Simulation summary

- HfSi2O6 (space group C2/c): r²SCAN E_form -3.26 eV/atom
- AlSe (space group P63/mmc): rev-vdW-DF2 E_form -0.73 eV/atom